r²SCAN+rVV10 predicts that the reaction Y-O + H2 → Y-H + H-O of one molecule with one Y-O bond in Y₂O₃ in the amorphous state (FS of the reaction at a single 2.32 Å bond chosen for low ETS, 6 O around the attacked Y and 3 Y around the leaving O, its other bonds at 96° and 131° to this one) (remark: a learned potential made the glass; other bonds change too) has a Bader charge of the attacked Y of 2.16 e, a Bader charge of the leaving O of -1.42 e, a Bader charge of the molecule's attacking H of -0.63 e and a Bader charge of the transferred H of 0.55 e.